Calculated properties

a near-interface Ge dangling bond backed by three Ge, GeO₂ on Ge(001) (0.9 Å into the Ge from interface 1, total charge +1, reaction: Ge-H → bare Ge + H in a nearby bond) was studied in HISS (remark: one path at one site in one model; a carrier stays in the bands, so the reacting atoms have another charge; not checked against measurements), where its E_a (forward) equals 2.31 eV, its energy of the transition state relative to the final state equals 0.79 eV and its ΔE = E_final − E_initial equals 1.52 eV.
the second transition state in the aqueous cleavage of the Ge-N bond of GeF3-NH2 (a cluster model of the oxidised surface of a nitride of Ge) by F⁻ (3 further explicit waters, etchant at 1 mol/L, associative path; at this point: 2 H transfers) was studied in ωB97M-V/SMD//B3LYP-D4, where its Wiberg index of the scissile Ge–N bond to the leaving group equals 0.88, its intrinsic atomic orbital (IAO) charge on the Ge center equals 1.81 e and its IAO charge on the leaving N equals -0.99 e.
A C atom (in CH3N; bonded to 3 H and N) of the adsorbed product of the step NMe2* → NMe* + CH3* (earlier: NMe2 is adsorbed alone) on bare Cu(111) surface (adsorbed at an areal density of 1.14/nm²) was studied in r2SCAN ΔSCF on r2SCAN+rVV10 geometries (remark: its lab check passed, but had no case like this; the product may have lower forms), where its BE(C 1s) relative to the Fermi edge with single-line experimental calibration equals 284.93 eV.
Within PBEsol on HSE06 geometries, the W interstitial in gallium arsenide GaAs (charge +2, spin 1, about C3v symmetry, nucleus: W with 4 Ga at 2.56 to 2.69 Å and 6 As at 2.78 to 2.85 Å, part of the defect and with the most spin) is found to have a spin-up minus spin-down electron count in the atom's Voronoi cell of 1.181 electrons.
Within r2SCAN meta-GGA, the Mg–Ti complex (Mg_Si–Ti_Si) in 4H-SiC (P6₃mc) (4H polytype, charge 0, C1 symmetry, local vibrational mode: the 3rd highest of 4, mostly of atoms other than the defect's Mg, in a phonon gap) (remark: its lab check passed, but had no case like this; the ground state's spin is unsure) is found to have a ²⁴Mg → ²⁶Mg isotope shift of the harmonic frequency (defect Mg atom substituted) of -1.0 cm⁻¹ and a change in harmonic vibrational frequency when carbon-13 replaces one carbon-12 atom 2.12 Å from the defect's magnesium of -14.8 cm⁻¹.
Within HSE06 ΔSCF on r2SCAN geometries, the Al–Si complex (Al_B–Si_B) in h-BN (P6₃/mmc) (at the measured lattice, charge -1, atom: Si with 3 N at 1.72 to 1.76 Å and 1 B at 2.13 Å, part of the defect) (remark: such values missed their lab check; the frozen core may make Si's shifts 10 to 20% too large) is found to have a Si 2p binding energy minus that of silicon substituting for boron in charge state +1 of -3.74 eV.
the reaction HCOOH* → HCOO* + H* on Rh(111) precovered with 1.3 (Cp) per nm² (1.57 nm² cell) was studied in RPBE//rev-vdW-DF2 (remark: not checked against measurements), where its reaction energy E_rxn, non-interacting separate adsorbates equals -0.50 eV.
decomposition of adsorbed SiH(CH₃)₃ to adsorbed SiH(CH₃)₂ and adsorbed CH₃ on Ru(0001) with 11.8 preadsorbed F atoms per nm² (A = 1.02 nm²) was studied in r2SCAN+rVV10//rev-vdW-DF2 (remark: the same calculation in rev-vdW-DF2 missed its lab check on clean surfaces' barriers; only an estimate, as no saddle converged; the clean surface's value is doubtful), where its transition-state energy relative to that on the clean surface, both referenced to the gas phase equals 0.72 eV.